Computed values

compound, symmetry, system, functional, remark, result
F5 Ga1 K2, "P4/mmm, No. 123", -, SG4, -, elastic modulus C33 102.8 GPa; elastic modulus C44 5.75 GPa; Voigt-Reuss-Hill Poisson ratio ν_VRH 0.302; longitudinal wave speed c_L in a polycrystal 3.651 km/s; polycrystalline transverse sound velocity 1.946 km/s; Debye temperature from elastic constants 249.5 K
Ag1 Ca1 Ga2 Ge1, "I4mm, No. 107", -, DFT (PBEsol), -, elastic modulus C33 137.7 GPa; elastic modulus C44 32.20 GPa; direction-averaged Drude plasma frequency 4.801 eV; free-carrier plasma energy in the ab plane 5.662 eV; Drude plasma energy ħω_p along the c axis 2.249 eV; ρ × λ (directional average) 20.21 10⁻¹⁶ Ω m²
Ca2PtGaN, P4/mmm, -, hybrid DFT (HSE06), -, elastic modulus C33 183.6 GPa; elastic modulus C44 47.26 GPa; Voigt-Reuss-Hill Poisson ratio ν_VRH 0.304; longitudinal wave speed c_L in a polycrystal 4.396 km/s; polycrystalline transverse sound velocity 2.334 km/s; Debye temperature from elastic constants 290.7 K
Bi1 Ga4 Sb3, "I4mm, No. 107", -, r²SCAN+D3(BJ), doubtful: it relaxed to a cell whose proportions differ from the given one's by over 8%, elastic modulus C33 27.41 GPa; elastic modulus C44 5.47 GPa; Voigt-Reuss-Hill Poisson ratio ν_VRH 0.364; longitudinal wave speed c_L in a polycrystal 2.562 km/s; polycrystalline transverse sound velocity 1.185 km/s; Debye temperature from elastic constants 133.8 K
Ge1 S3 Te1 Zr1, "P3m1, No. 156", -, rVV10, -, elastic modulus C33 41.41 GPa; elastic modulus C44 7.41 GPa; Voigt-Reuss-Hill Poisson ratio ν_VRH 0.313
LiGaTe2 (lithium gallium telluride), "P-4m2, No. 115", -, DFT (PBEsol), -, elastic modulus C33 41.49 GPa; elastic modulus C44 10.73 GPa; Voigt-Reuss-Hill Poisson ratio ν_VRH 0.328; longitudinal wave speed c_L in a polycrystal 3.171 km/s; polycrystalline transverse sound velocity 1.604 km/s; Debye temperature from elastic constants 174.3 K
La3 S1 Te2, "P-3m1, No. 164", -, HISS, -, elastic modulus C33 87.05 GPa; elastic modulus C44 53.35 GPa; Voigt-Reuss-Hill Poisson ratio ν_VRH 0.311; longitudinal wave speed c_L in a polycrystal 4.116 km/s; polycrystalline transverse sound velocity 2.157 km/s; Debye temperature from elastic constants 229.4 K
ordered Lu2CS0.5Se0.5, "P-6m2, No. 187", -, DFT (PBEsol), -, elastic modulus C33 245.5 GPa; elastic modulus C44 88.53 GPa; Voigt-Reuss-Hill Poisson ratio ν_VRH 0.199; longitudinal wave speed c_L in a polycrystal 4.829 km/s; polycrystalline transverse sound velocity 2.962 km/s; Debye temperature from elastic constants 375.1 K
As1 Ga1 In2 N2, "P3m1, No. 156", -, hybrid DFT (HSE06), -, elastic modulus C33 205.4 GPa; elastic modulus C44 39.11 GPa; Voigt-Reuss-Hill Poisson ratio ν_VRH 0.319; Vickers hardness H_V from an empirical formula 6.780 GPa; longitudinal wave speed c_L in a polycrystal 5.180 km/s; polycrystalline transverse sound velocity 2.670 km/s
Al4 Ru5 Ta1, "P4/mmm, No. 123", -, DFT (PBEsol), -, elastic modulus C33 378.3 GPa; elastic modulus C44 117.6 GPa; Voigt-Reuss-Hill Poisson ratio ν_VRH 0.280; longitudinal wave speed c_L in a polycrystal 6.324 km/s; polycrystalline transverse sound velocity 3.496 km/s; Debye temperature from elastic constants 484.4 K
Ba1 Cu1 Ge1, "P6_3/mmc, No. 194", -, DFT (PBEsol), -, elastic modulus C33 78.52 GPa; elastic modulus C44 21.86 GPa; direction-averaged Drude plasma frequency 4.398 eV; free-carrier plasma energy in the ab plane 5.153 eV; Drude plasma energy ħω_p along the c axis 2.219 eV; ρ × λ (directional average) 14.15 10⁻¹⁶ Ω m²
C2 Mo1 Ta1, "P-6, No. 174", -, DFT (PBEsol), doubtful: two programs disagree under PBEsol, elastic modulus C33 650.6 GPa
Ta2 V2 W3, "R-3m, No. 166", -, DFT (PBEsol), -, elastic modulus C33 333.8 GPa; elastic modulus C44 69.10 GPa; Voigt-Reuss-Hill Poisson ratio ν_VRH 0.379; longitudinal wave speed c_L in a polycrystal 4.659 km/s; polycrystalline transverse sound velocity 2.055 km/s; Debye temperature from elastic constants 277.7 K
Al1 Pt5, "P-62m, No. 189", -, DFT (PBEsol), -, elastic modulus C33 358.6 GPa; elastic modulus C44 50.57 GPa; Voigt-Reuss-Hill Poisson ratio ν_VRH 0.391; longitudinal wave speed c_L in a polycrystal 4.261 km/s; polycrystalline transverse sound velocity 1.802 km/s; Debye temperature from elastic constants 246.8 K
Al3 Ru1 W2, "P6_3/mmc, No. 194", -, DFT (PBEsol), -, elastic modulus C33 416.8 GPa; elastic modulus C44 121.9 GPa; Voigt-Reuss-Hill Poisson ratio ν_VRH 0.257; longitudinal wave speed c_L in a polycrystal 5.940 km/s; polycrystalline transverse sound velocity 3.398 km/s; Debye temperature from elastic constants 464.0 K
Rh5 Ru1, "P4/mmm, No. 123", -, DFT (PBEsol), -, elastic modulus C33 489.9 GPa; elastic modulus C44 218.2 GPa; direction-averaged Drude plasma frequency 8.372 eV; free-carrier plasma energy in the ab plane 8.812 eV; Drude plasma energy ħω_p along the c axis 7.415 eV; ρ × λ (directional average) 4.110 10⁻¹⁶ Ω m²
Li2 O6 Te1 Ti1, "R3, No. 146", -, DFT (PBEsol), -, elastic modulus C33 110.2 GPa; elastic modulus C44 15.73 GPa; maximum phonon frequency at Γ (simulation cell) 673.8 cm-1; Voigt-Reuss-Hill Poisson ratio ν_VRH 0.317; longitudinal wave speed c_L in a polycrystal 5.448 km/s; polycrystalline transverse sound velocity 2.820 km/s
Hf1 Ru1 Zr4, "P4/mmm, No. 123", -, hybrid DFT (HSE06), -, elastic modulus C33 149.0 GPa; elastic modulus C44 71.88 GPa; Voigt-Reuss-Hill Poisson ratio ν_VRH 0.277; longitudinal wave speed c_L in a polycrystal 4.798 km/s; polycrystalline transverse sound velocity 2.663 km/s; Debye temperature from elastic constants 319.5 K
Al1 Ni6 Ta1, "P4/mmm, No. 123", -, DFT (PBEsol), -, elastic modulus C33 322.5 GPa; elastic modulus C44 150.8 GPa; Voigt-Reuss-Hill Poisson ratio ν_VRH 0.277; longitudinal wave speed c_L in a polycrystal 6.098 km/s; polycrystalline transverse sound velocity 3.387 km/s; Debye temperature from elastic constants 499.3 K
C2 Ge2 Ta1 V3, "P3m1, No. 156", -, DFT (PBEsol), -, elastic modulus C33 301.2 GPa; elastic modulus C44 162.9 GPa; Voigt-Reuss-Hill Poisson ratio ν_VRH 0.273; longitudinal wave speed c_L in a polycrystal 6.378 km/s; polycrystalline transverse sound velocity 3.565 km/s; Debye temperature from elastic constants 513.8 K
Ba1 Cs1 N3 O6, "R3, No. 146", -, hybrid DFT (HSE06), -, elastic modulus C33 18.32 GPa; elastic modulus C44 6.52 GPa; Voigt-Reuss-Hill Poisson ratio ν_VRH 0.359; longitudinal wave speed c_L in a polycrystal 2.545 km/s; polycrystalline transverse sound velocity 1.194 km/s; Debye temperature from elastic constants 147.6 K
Co2 Hf1 Si2, "I4/mmm, No. 139", pressure: 6 GPa, DFT (PBEsol), -, elastic modulus C33 395.8 GPa; elastic modulus C44 131.9 GPa; Voigt-Reuss-Hill Poisson ratio ν_VRH 0.273; longitudinal wave speed c_L in a polycrystal 6.553 km/s; polycrystalline transverse sound velocity 3.661 km/s; Debye temperature from elastic constants 521.4 K
C1 N2 Ta6, "P312, No. 149", -, HSE12, -, elastic modulus C33 564.2 GPa; elastic modulus C44 186.7 GPa; Voigt-Reuss-Hill Poisson ratio ν_VRH 0.263; longitudinal wave speed c_L in a polycrystal 5.902 km/s; polycrystalline transverse sound velocity 3.349 km/s; Debye temperature from elastic constants 467.9 K
Au1 In1 S2, "R-3m, No. 166", -, DFT (r2SCAN), -, elastic modulus C33 251.4 GPa; elastic modulus C44 5.72 GPa; Voigt-Reuss-Hill Poisson ratio ν_VRH 0.392